{"formula": "cubic CuGeRh2", "sg": "Fm-3m", "case": "Ir substituting for Rh, site fraction 1/16", "xc": "r2SCAN+rVV10", "substitution energy [eV]": 0.60}
{"formula": "triclinic Mo4Se10Ta", "sg": "P1", "case": "2D sheet, layer count 2", "xc": "DFT-r2SCAN", "vacuum work function [eV]": 5.61}
{"formula": "rhombohedral CoFe3Nb2", "sg": "R-3m", "case": "Mn substituting for Co, site fraction 1/4", "xc": "DFT-r2SCAN", "lattice parameter along the a axis [Å]": 4.877, "cell length c [Å]": 11.91, "doped-site bond distance d_avg, averaged over the 6 nearest neighbours [Å]": 2.456, "volume change per atom [%]": 0.059}
{"formula": "tetragonal Al4Ga2LaPd", "sg": "P4/mmm", "case": "Au substituting for Pd, site fraction 1/4", "xc": "MACE-MPA-0 (machine-learned potential)", "substitution energy [eV]": 0.82}
{"formula": "tetragonal FePtSc2", "sg": "P4/mmm", "case": "(110) facet, 11.2-Å-thick slab", "xc": "DFT-r2SCAN", "calculated electronic band gap [eV]": 0.00}
{"formula": "orthorhombic Ag3AsSe4", "sg": "Pmn21", "case": "(100) facet, 11.9-Å-thick slab", "xc": "DFT (LDA)", "CBM depth below vacuum [eV]": 4.64}
{"formula": "ScRuC2", "sg": "P4/nmm", "xc": "DFT-r2SCAN", "calculated electronic band gap [eV]": 0.00}
{"formula": "tetragonal LaO4V", "case": "Sr substituting for vanadium, site fraction 1/6", "xc": "DFT-r2SCAN", "total spin magnetic moment of the cell [μB]": 3, "largest local spin magnetic moment μ_spin [μB]": 0.917}
{"formula": "tetragonal BrCl5PtTl2", "sg": "I4mm", "case": "(100) facet, 13.8-Å-thick slab", "xc": "DFT-HSE06", "avg. NN distance rNN [Å]": 2.566, "z_max − z_min of the slab's atomic positions [Å]": 13.78, "shortest interatomic distance [Å]": 2.309}
{"formula": "triclinic Br4CaTl2", "sg": "P-1", "case": "neutral vacant Tl site, 35-atom supercell", "xc": "DFT-HSE06", "calculated largest energy gap near the Fermi level [eV]": 4.099, "calculated occupied-unoccupied gap [eV]": 0.000}
{"formula": "orthorhombic ordered PbSnSe1.5Te0.5", "sg": "Pmm2", "xc": "BEEF-vdW", "mean atomic volume [Å^3/atom]": 31.7}
{"formula": "monoclinic PtSTe", "sg": "Pm", "case": "Bi substituting for Te (site 1 of 4), site fraction 1/8", "xc": "r2SCAN+SOC", "remark": "doubtful: it includes the strain energy of another functional's geometry", "substitution energy [eV]": 0.16}
{"formula": "tetragonal AuGa5La", "sg": "P4/mmm", "case": "neutral La-on-Ga antisite defect (12-fold site), 28-atom supercell", "xc": "mBEEF", "mean density of states in a window of roughly ±0.4 eV centred on EF [states/eV per atom]": 0.385}
{"formula": "Ge9Si5", "sg": "Cm", "case": "Sn substituting for Si (site 2 of 5), 1 in 15", "xc": "GFN1-xTB (tight binding)", "calculated largest energy gap near the Fermi level [eV]": 0.336, "calculated occupied-unoccupied gap [eV]": 0.336}
{"formula": "monoclinic ordered Li2ZnSi0.5Ge0.5S4", "sg": "C2", "xc": "DFT (LDA)", "harmonic mean of the directional hole effective masses [m₀]": 0.661}
{"formula": "tetragonal Nb3Ta2Zr", "sg": "P4/mmm", "case": "(110) facet, 4.7-Å-thick slab", "xc": "PET-OMAD-S (machine-learned potential)", "surface energy per unit area [J m-2]": 2.04}